* NbN [P63mc]: DFT-PBEsol (remark: doubtful: it includes the strain energy of another functional's geometry) energy relative to the P63/mmc phase 437.1 meV atom⁻¹
* 3R graphite (carbon), initial structure: C2/m: r²SCAN+rVV10 energy relative to the P63/mmc phase 0.21 meV atom⁻¹
* NiSb [F-43m]: DFT-r2SCAN (remark: doubtful: it includes the strain energy of another functional's geometry) energy relative to the P63/mmc phase 465.3 meV atom⁻¹
* manganese antimonide [P6₃/mmc], relaxed from Pnma: DFT-r2SCAN (remark: doubtful: it includes the strain energy of another functional's geometry) energy relative to the P63/mmc phase -2.86 meV atom⁻¹